Calculated properties

According to r²SCAN, trigonal Hf6N2O in #162 (2.5 GPa) has an a of 5.551 angstrom, a c-axis lattice parameter of 5.089 angstrom, a calculated density of 13.64 g cm⁻³, a mean nearest-neighbour (NN) spacing of 2.234 angstrom, a shortest Hf–neighbor distance in the first coordination shell of 2.230 angstrom and a maximum first-shell bond length around hafnium of 2.267 angstrom. According to GGA-PBEsol, FrRb2Ag3Bi2 in R-3m has a minimum optical phonon frequency ω_min at the Γ point (imaginary modes negative) of 28.57 1/cm. According to M06-SX, trigonal La2STeH2 in #164 has a theoretical E_gap of 2.61 eV. According to PET-OMat-S (machine-learned potential), monoclinic La4SiSeS2 in #10 has a GH of 36.09 GPa, an E_Hill of 91.79 GPa, a Voigt-Reuss-Hill Poisson ratio ν_VRH of 0.272, a longitudinal sound speed in the polycrystalline material of 4.580 km s⁻¹, a S-wave velocity of the polycrystalline material of 2.564 km s⁻¹ and a Debye temperature from elastic constants of 281.6 K.